Simulation summary

## Rb3AuI2 (space group Immm)
DFT (PBEsol) results
incompressibility: 11 GPa

## PdSi2 (space group Fm-3m)
r2SCAN meta-GGA results
D_calc: 5.626 g/cc
mean NN distance: 2.498 Å
lattice parameter a: 5.768 Å
mean bond length between the Si site and its 4 nearest neighbours: 2.498 Å

## GeMgN₄Y₂ (space group I4̄2m)
evGW@r²SCAN results
calculated lowest direct band-gap energy E_dir: 3.262 eV

## Ca8SnGeP2 (space group I4/mmm)
DFT (PBEsol) results
isotropic aggregate VP: 5.134 km s⁻¹
aggregate shear-wave velocity VS: 2.936 km s⁻¹
Debye temperature derived from elastic moduli: 316.7 K

## BV (space group I4₁/amd)
MACE-MPA-0 (machine-learned potential) results
E_f: -0.8 eV atom⁻¹
observed: BV (Cmcm): formation enthalpy = -138.49 kJ/mol, or -0.71768 eV/atom (298 K)

## Hf₂Pt₃Sc (space group P4/mmm)
PET-OMAD-S (machine-learned potential) results
single-crystal elastic constant C44: 52.31 GPa
Poisson's ratio (Hill): 0.386
isotropic aggregate VP: 3.566 km s⁻¹
aggregate shear-wave velocity VS: 1.536 km s⁻¹
Debye temperature derived from elastic moduli: 197.9 K

## CdScZnZr (space group I4/mmm), in the YZrZnCd lattice
HSE06 hybrid DFT results
remark: without LO-TO splitting
top zone-centre optical mode: 205 cm-1

## B₃N₂P (space group I4̄m2)
PET-OMat-S (machine-learned potential) results
isotropic shear modulus μ (Hill approximation): 208.9 GPa
aggregate Young's modulus Y (VRH): 492.2 GPa
single-crystal elastic constant C11: 513.1 GPa
single-crystal elastic constant C12: 67.25 GPa
single-crystal elastic constant C13: 152.9 GPa
single-crystal elastic constant C33: 531.6 GPa